Computed values

At the optB88-vdW level, InSSe₂Y (#8) (remark: doubtful: it includes the strain energy of another functional's geometry) shows an E_mix (ref. YInSe₃ and YInS₃, both P3m1) of 17.71 meV atom⁻¹.